We ran r2SCAN on Cl on O's site in amorphous In-Ga oxide (In:Ga = 3:1) (mean over sites) (remark: a learned potential made the glass; not checked against measurements; the sites that gave a value needn't be typical; some of the neutral vacancies are shallow in r2SCAN, and may ionise in a larger cell) and found that its Fermi level, counted upwards from the conduction band minimum, at which the ion takes two electrons and parts into a neutral O vacancy and a distant ion (charge +1) is 1.04 eV.
We ran r2SCAN on Sn migration by the interstitial mechanism in W2N (I41/amd) and found that its Bader charge of Sn (at the transition state) is 0.07 e, its magnetic moment of Sn (at the transition state) is 0 μB, its relaxation volume (at the transition state) is 33.3 Å³, its shortest Sn-W distance (at the transition state) is 2.41 Å and its shortest Sn-N distance (at the transition state) is 2.50 Å.
When the removal of one surface atom as NH3(g) on amorphous Si₂N₂O with 1.7 NH₂, 3.4 OH and 3.4 NH per nm², after adsorbing 0.8 HF per nm² (1.18 nm² supercell) is calculated with RPBE//r2SCAN+rVV10 (remark: not checked against measurements; a rebuilt layer, which a real surface needn't reach; an upper bound; one patch of a glass that a learned potential made; the starting surface has a lower form), the removal energy (at the easiest site found, with any ligands taken from the surface) is 3.83 eV.
When a Br atom (in Br3Ti; bonded to Ti, and to 3 Ru of the surface) of reacted TiBr4 (split into Br3Ti (on O and Ru) and Br (on Ru)) on Ru(0001)-(2×2) with 0.25 ML of O in hcp sites (surface concentration Γ = 0.99 nm⁻²) is calculated with r2SCAN ΔSCF on r2SCAN+rVV10 geometries (remark: its lab check passed, but had no case like this; other products may be lower), the core-level Br 3d5/2 binding energy (from the Fermi level, calibrated to one measured line) is 69.41 eV.
We ran HSE06-D3(BJ) on r2SCAN+rVV10 geometries on an antiparallel bilayer of CdI2-type ZnBr2 on SnS2 in AbC CbA stacking (stacking listed bottom to top, anions in uppercase, layers strained to a common in-plane lattice constant) (remark: not checked against measurements; sensitive to the layer spacing, which this method didn't relax) and found that its energy relative to AbC AcB stacking is 83.32 meV per unit cell.
When substitutional Mo on Al sites at the Σ3 (111)[1-10] STGB in CsCl-structured RuAl (1.62 at/nm² of solute) is calculated with PBEsol + Landauer transport (remark: the same calculation in r2SCAN missed its lab check on pure metals' clean boundaries; the solute hardly binds there; the solute's site lies off the boundary plane; may not be converged), the specific resistance added to the clean boundary's is -0.090 fΩ m², the specific resistance is 1.40 fΩ m², the mean electron reflection probability is 66.0 % and the Landauer conductance per area is 0.4704 ×10¹⁵ S/m².
We ran r2SCAN on a nitrogen dopant on an oxygen site in rutile GeO₂ (P4₂/mnm) (charge -1, C2v symmetry, local vibrational mode: the only one) (remark: its lab check passed, but had no case like this) and found that its isotope shift of the harmonic wavenumber (¹⁵N in place of ¹⁴N at the defect's N) is -28.0 cm-1 and its isotope shift of the harmonic wavenumber (¹⁸O in place of ¹⁶O at a nearby O) is -3.9 cm-1.
We ran HSE06 on a complex of a magnesium dopant on an aluminum site and a hafnium dopant on an aluminum site in alpha-Al₂O₃ (R-3c) (lowest-energy configuration for each charge state) (remark: the supercell may bias an open shell's anisotropy; its two charges lie on unlike sites or axes; not checked against measurements) and found that its transition level above the valence band top at a hydrostatic volume change of -1.5% (0/-1) is 7.283 eV, its transition level above the valence band top at a hydrostatic volume change of +1.5% (0/-1) is 7.186 eV, its transition level above the valence band top at -2% biaxial strain in the (001) plane (0/-1) is 7.462 eV, its transition level above the valence band top at +2% biaxial strain in the (001) plane (0/-1) is 6.787 eV, its transition level above the valence band top at -1% strain under uniaxial stress along [100] in the most favourable orientation (0/-1) is 7.265 eV and its transition level above the valence band top at +1% strain under uniaxial stress along [100] in the most favourable orientation (0/-1) is 7.161 eV.
When a complex of a hydrogen interstitial and a missing nitrogen atom in wurtzite AlN (charge -2, Cs symmetry, local vibrational mode: the 2nd highest of 3) is calculated with HSE06 at r2SCAN's lattice, the harmonic wavenumber is 1440 cm-1.
We ran r2SCAN molecular dynamics on a recoil event initiated on the oxygen sublattice of InGaZnO₄ (layered, Ga/Zn-ordered structure, axes b < a < c, bonded to 3 In and 1 Zn, 182-atom cell at 0 K, kicked along [0.04 1 0.49], 31° from pointing at a bonded neighbour, on a line that passes 1.1 Å from the O atom 2.6 Å ahead, one trajectory after a recoil of 20.6 eV) (remark: may be off, as a trajectory didn't conserve energy well) and found that its potential energy over the perfect crystal's (at 2.85 fs) is 1.71 eV, its potential energy over the perfect crystal's (at 4.29 fs) is 4.27 eV, its potential energy over the perfect crystal's (at 5.77 fs) is 7.94 eV, its potential energy over the perfect crystal's (at 8.19 fs) is 11.49 eV, its potential energy over the perfect crystal's (at 12.29 fs) is 8.72 eV and its potential energy over the perfect crystal's (at 19.16 fs) is 9.67 eV.
When SiH₃SiH₂ adsorbed on the silicon-terminated (112) face of tetragonal WSi₂ already covered with 8.0 chlorine atoms per square nanometer (supercell area of 1.24 nm²) is calculated with rev-vdW-DF2 (remark: this method missed its lab check on clean surfaces; the surface itself rearranges; the layer rearranges into a higher form than its reference, and a lower one may exist; the layer has a lower arrangement that the search missed; may include a further rebuilding of the surface), the formation energy (against SiH4(g) and H2(g)) is 0.16 eV and the change in adsorption energy from the clean surface (positive if weaker) is 1.12 eV.
We ran HSE06 on polar orthorhombic (Pca21) ZrO₂ with Y on 3.12% of the cation sites and Cl on 1.56% of the anion sites (0 GPa, Zr₃₁YO₆₃Cl quasirandom supercell, single configuration) and found that its mean static permittivity (at fixed strain) is 25.0, its static permittivity along the long axis a (at fixed strain) is 21.3, its static permittivity along b (at fixed strain) is 27.0 and its static permittivity along the polar axis c (at fixed strain) is 26.9.